Q: What does r²SCAN+rVV10 give for MoRu2Co (P-6m2)?
A: The atomic volume is 13 A^3/atom.

Q: What does DFT-PBEsol give for IrNi5PtAg (I212121)?
A: The crystallographic density D_x is 13.34 g/cc, the mean nearest-neighbour distance is 2.524 angstrom, the a-axis lattice constant is 5.155 angstrom, the lattice constant b is 5.157 angstrom, the lattice parameter c is 14.77 angstrom and the average distance from Ni to its 12 nearest neighbors is 2.588 angstrom.

Task: estimate the DFT-PBEsol result for LaPtPdIn (R3m).
Answer: atomic volume 22 A^3/atom

Task: estimate the DFT-r2SCAN result for Fe replacing Bi (site 1 of 2) in La4Bi3Te (I4/mmm) (1 out of 12).
Answer: density of electronic states g(E) within roughly 0.4 eV on either side of the Fermi level 0.327 states/eV per atom

Task: estimate the DFT-PBEsol result for a (010)-oriented ZnGaNO surface (Pmc2_1) (5.6 Å thick film).
Answer: γ_surf 1.3 J/m2

Q: What does MS0 give for the (100) surface of Si2C (I-4m2) (4.9 Å film)?
A: The density of electronic states g(E) within roughly 0.2 eV on either side of the Fermi level is 0.292 states/eV per atom.

Q: What does DFT-HSE06 give for the (11-20) surface of Y2TeSe (P63/mmc) (10.2 Å film)?
A: The work function Φ is 2.7 eV.

Task: estimate the DFT (LDA) result for As replacing P in LiZnPO4 (lithium zinc phosphate) (I-4) (1 out of 5) (remark: doubtful: it includes the strain energy of another functional's geometry).
Answer: substitutional energy 4.6 eV

Task: estimate the r²SCAN+D3(BJ) result for an ultrathin sheet of HfZrS2Se2 (Cm) (2 layers thick) (remark: doubtful).
Answer: electron affinity (EA) 5.1 eV

Q: What does DFT-HSE06 give for Si replacing Ti in Ti2Rh (I4/mmm) (1 out of 18)?
A: The substitutional energy is -0.4 eV.

Task: estimate the DFT-PBEsol result for a (110)-oriented Pt3Ag5 surface (P4/mmm) (5.9 Å thick film).
Answer: density of electronic states g(E) within roughly 0.2 eV on either side of the Fermi level 0.827 states/eV per atom

Q: What does DFT-HSE06 give for Ba2Mn3As2O2 (I4/mmm) (remark: not the ground state)?
A: The calculated VBM–CBM gap is 0.0 eV.

Q: What does DFT-PBEsol give for a (100)-oriented Pt2PdNi6 surface (P4_2/mnm) (15.3 Å thick film)?
A: The density of electronic states g(E) within roughly 0.2 eV on either side of the Fermi level is 1.603 states/eV per atom, the spin polarization around the Fermi energy is -69.15 % and the maximum local spin moment is 0.860 μ_B.

Task: estimate the BLYP+D3(BJ) result for an ultrathin sheet of AlSe (aluminum monoselenide) (P6_3mc) (2 layers thick).
Answer: valence band maximum below the vacuum level 5.1 eV

Task: estimate the DFT (LDA) result for Sb replacing Se (site 4 of 4) in HfZr2TaSe8 (C2/m) (1 out of 16).
Answer: density of electronic states g(E) within roughly 0.4 eV on either side of the Fermi level 0.402 states/eV per atom

Q: What does HSE12s give for an ultrathin sheet of NiTa2S6 (C2/m) (number of layers: 1) (remark: doubtful)?
A: The electron affinity (EA) is 5.7 eV.

Task: estimate the DFT-PBEsol result for Sc3Ni4Ge2Si2 (Immm).
Answer: density of electronic states g(E) within roughly 0.4 eV on either side of the Fermi level 0.521 states/eV per atom, Hill shear modulus 93.76 GPa, VRH Young's modulus 232.1 GPa and Poisson's ratio (Hill) 0.238

Q: What does MACE-MPA-0 (machine-learned potential) give for P replacing N (site 1 of 4) in GaAl2N3 (C2/m) (1 out of 18)?
A: The substitutional energy is 4.1 eV.

Task: estimate the DFT-HSE06 result for the (010) surface of RbBa2TaO5 (Immm) (12.9 Å film).
Answer: γ_surf 0.8 J/m2

Q: What does DFT-HSE06 give for H replacing O in ferroelectric lithium niobate (R3c) (1 out of 24)?
A: The calculated occupied-unoccupied gap is 0.000 eV.

Q: What does DFT-r2SCAN give for ScCu5 (F-43m)?
A: The a-axis lattice constant is 6.814 angstrom.

Task: estimate the DFT-PBEsol result for Pd substituting for Y (site 1 of 2) in cubic Y2O3 (Ia-3) (1 in 16).
Answer: substitutional energy 9.2 eV

Q: What does DFT-r2SCAN give for a sheet of Zr2VSe6?
A: The work function Φ is 5.8 eV.

Task: estimate the DFT (LDA) result for a (001)-oriented RuIr surface (Pmma) (18.8 Å thick film) (remark: doubtful).
Answer: density of electronic states g(E) within roughly 0.2 eV on either side of the Fermi level 1.095 states/eV per atom

Q: What does optB88-vdW give for Mg2InN (R-3m) (remark: doubtful: it includes the strain energy of another functional's geometry)?
A: The formation energy is -0.7 eV/atom.

Q: What does DFT-HSE06 give for the (001) surface of HfCrAl4 (Pmma) (13.1 Å film) (remark: doubtful: it includes the strain energy of another functional's geometry)?
A: The γ_surf is 0.8 J/m2.

Q: What does r²SCAN+SOC give for Fr2ScAgCl6 (Fm-3m)?
A: The orientationally averaged effective hole mass (harmonic average) is 1.032 m_0.

Task: estimate the MS-PBEl result for a neutral Al-site vacancy in Hf4AlC2Se (P-6m2) (periodic cell with 32 atoms).
Answer: density of electronic states g(E) within roughly 0.4 eV on either side of the Fermi level 0.303 states/eV per atom

Task: estimate the DFT-PBEsol result for Mo4Ni3 (P6/mmm).
Answer: density of electronic states g(E) within roughly 0.4 eV on either side of the Fermi level 1.133 states/eV per atom, Hill shear modulus 103.5 GPa, VRH Young's modulus 275.6 GPa, elastic tensor component C11 407.9 GPa, elastic tensor component C12 247.6 GPa and elastic tensor component C13 146.2 GPa

Q: What does DFT-r2SCAN give for a (010)-oriented CaCu2GaGe surface (Imm2) (12.2 Å thick film)?
A: The work function Φ is 3.7 eV.

Task: estimate the DFT (LDA) result for a (010)-oriented PtPd5GeSi2 surface (Amm2) (11.2 Å thick film).
Answer: work function Φ 4.8 eV

Task: estimate the DFT-r2SCAN result for Sb replacing As in Ta4AuC2As (P-6m2) (1 out of 4).
Answer: density of electronic states g(E) within roughly 0.4 eV on either side of the Fermi level 0.342 states/eV per atom